Computed values

Zr4Zn2O [C2/m], (31-1) surface | DFT-r2SCAN | work function Φ 3.82 eV
Co3Al2B2 [#65] | DFT-r2SCAN | magnetic moment 0.32 μ_B/atom
MgGeAs2(001) surface [#122] | r2SCAN+rVV10 | specific surface energy 0.93 J/m2
CrB-type TaB(131) surface | DFT-PBEsol | specific surface energy 3.80 J/m2